First-principles data

[DFT (r2SCAN)] cubic Ni8N (space group Fm-3m), AFM, alternating (001) planes: density of states within about 0.2 eV of the Fermi energy = 1.157 states/eV per atom, near-EF spin polarization = -50.42 %, maximum local spin moment = 0.795 Bohr magnetons
[r2SCAN+SOC] ReZrSe4 (space group Cmmm): density of states within about 0.2 eV of the Fermi energy = 0.521 states/eV per atom, maximum local spin moment = 1.409 Bohr magnetons, maximum magnitude of the site-projected orbital moment = 0.007 Bohr magnetons
[DFT-PBEsol] Ga2GeN (space group P63/mmc): density of states within about 0.2 eV of the Fermi energy = 0.350 states/eV per atom
[hybrid DFT (HSE06)] La4As2SSe2 (space group C2/m), +1% uniaxial strain along [010]: density of states within about 0.2 eV of the Fermi energy = 0.195 states/eV per atom
[hybrid DFT (HSE06)] trigonal Mg2Y3Sn (space group P-3m1): density of states within about 0.2 eV of the Fermi energy = 0.459 states/eV per atom
[HSE12s] orthorhombic YGa (space group Cmcm): density of states within about 0.2 eV of the Fermi energy = 0.683 states/eV per atom, average electron speed at the Fermi level = 3.321 10⁵ m/s
[vdW-DF3-opt2] trigonal W2AgTe4 (space group P3m1): density of states within about 0.2 eV of the Fermi energy = 0.196 states/eV per atom
[DFT-PBEsol] Hf2VCr2N5 (space group R3m) (remark: doubtful): density of states within about 0.2 eV of the Fermi energy = 0.393 states/eV per atom, near-EF spin polarization = 33.80 %
[DFT (r2SCAN)] NbVBr6 (space group Fm-3m): density of states within about 0.2 eV of the Fermi energy = 0.554 states/eV per atom, near-EF spin polarization = -99.28 %, maximum local spin moment = 2.578 Bohr magnetons
[DFT-PBEsol] PdNi3Au3In3 (space group P3m1), -1.6% biaxial strain in the (0001) plane: density of states within about 0.2 eV of the Fermi energy = 0.499 states/eV per atom, energy relative to the unstrained structure = 6.737 meV/atom, mean in-plane stress (negative in compression) = -3.998 GPa
[DFT-PBEsol] tetragonal BaRhIrSn2 (space group I-4m2), -1.2% (100) biaxial strain: density of states within about 0.2 eV of the Fermi energy = 0.435 states/eV per atom, energy relative to the unstrained structure = 2.569 meV/atom, mean in-plane stress (negative in compression) = -1.507 GPa
[v2-sregTM] rhombohedral HfTi4C5 (space group R-3m), uniaxial strain ε = +3% along [11-20]: density of states within about 0.2 eV of the Fermi energy = 0.150 states/eV per atom
[DFT (LDA)] orthorhombic WMoAuAl5 (space group Pmm2): density of states within about 0.2 eV of the Fermi energy = 0.187 states/eV per atom
[DFT (r2SCAN)] Ca4AgO5 (space group I4/m): density of states within about 0.2 eV of the Fermi energy = 0.488 states/eV per atom
[DFT (r2SCAN)] tetragonal Ni5Co2Sn (space group I4/mmm), under 2.5 GPa pressure: density of states within about 0.2 eV of the Fermi energy = 0.775 states/eV per atom, near-EF spin polarization = -55.45 %, maximum local spin moment = 2.023 Bohr magnetons
[DFT-PBEsol] hexagonal Ti4InN2S (space group P-6m2), (11-20) in-plane biaxial strain of +2.4%, no out-of-plane cell relaxation: density of states within about 0.2 eV of the Fermi energy = 0.546 states/eV per atom, energy relative to the unstrained structure = 17.90 meV/atom, mean in-plane stress (negative in compression) = 8.644 GPa
[rev-vdW-DF2] Zr2S (space group P63/mmc), at 7.5 GPa: density of states within about 0.2 eV of the Fermi energy = 0.424 states/eV per atom
[DFT (r2SCAN)] rhombohedral Hf2NiAl3 (space group R-3m): density of states within about 0.2 eV of the Fermi energy = 0.733 states/eV per atom, GH = 99.88 GPa, E_VRH = 242.5 GPa, elastic stiffness coefficient c11 = 272.2 GPa, elastic stiffness coefficient c12 = 66.29 GPa, elastic stiffness coefficient c13 = 77.39 GPa
[vdW-DF2] V2WSiGe5 (space group P1), -3.6% uniaxial strain along [010]: density of states within about 0.2 eV of the Fermi energy = 0.514 states/eV per atom
[WC] tetragonal MnFe4Pt4Ni (space group P4mm): density of states within about 0.2 eV of the Fermi energy = 0.726 states/eV per atom, near-EF spin polarization = -30.49 %, maximum local spin moment = 3.297 Bohr magnetons
[DFT (r2SCAN)] monoclinic InAl2N2Sb (space group Cm): density of states within about 0.2 eV of the Fermi energy = 0.181 states/eV per atom
[DFT (LDA)] BaSrNi2Sn2 (space group Cm), +0.75% biaxial strain in the (001) plane: density of states within about 0.2 eV of the Fermi energy = 0.610 states/eV per atom
[N12] monoclinic Sn2CdHgS4 (space group P2/m): density of states within about 0.2 eV of the Fermi energy = 0.177 states/eV per atom
[hybrid DFT (HSE06)] rhombohedral Y2IrCo3 (space group R-3m): density of states within about 0.2 eV of the Fermi energy = 0.297 states/eV per atom, near-EF spin polarization = -21.25 %, maximum local spin moment = 1.992 Bohr magnetons